Formula  Space group  Method  E_form [eV/atom]  experiment
tetragonal intermetallic HfTiPd14  P4/mmm, tetragonal  DFT (r2SCAN)  -0.41  -
monoclinic C4H4KN3O5  P2_1/c, monoclinic  r2SCAN+rVV10  -0.80  -
SrCaNi2In4  Amm2  DFT (r2SCAN)  -0.42  -
triclinic Na2PdS2O8  P-1, triclinic  DFT (r2SCAN)  -1.59  -
hexagonal Dy3Se4O12F  P6_3mc, hexagonal  DFT (r2SCAN)  -2.23  -
Mg2Pt2In  Immm  DFT (r2SCAN)  -0.73  -
rhombohedral radium strontium bromide RaSrBr4  R-3m, rhombohedral  r2SCAN+rVV10  -2.43  -
tetragonal intermetallic BaYMg2  P4/mmm, tetragonal  DFT (r2SCAN)  -0.05  -
tetragonal strontium manganese palladium germanide Sr2MnPd3Ge4  P-4m2, tetragonal  DFT (r2SCAN)  -0.64  -
monoclinic SrMn3O13P3  P2_1/m, monoclinic  r2SCAN+U  -2.52  -
orthorhombic diiron boride  Fddd, orthorhombic  DFT (r2SCAN)  -0.24  Fe2B (I4/mcm): formation enthalpy -17 kcal/mol (298 K)
monoclinic hafnium tin sulfide HfSnS4  P2/m, monoclinic  r2SCAN+rVV10  -1.10  -
monoclinic intermetallic Ti6Ni5Rh  C2/m, monoclinic  DFT (r2SCAN)  -0.43  -
orthorhombic intermetallic Hf3Ga3Al2  Cmcm, orthorhombic  DFT (r2SCAN)  -0.52  -
monoclinic barium strontium tungsten oxide Ba2SrWO6  P2_1/c, monoclinic  DFT (r2SCAN)  -3.00  -
TiNb4Zn  P4/mmm  DFT (r2SCAN)  0.01  -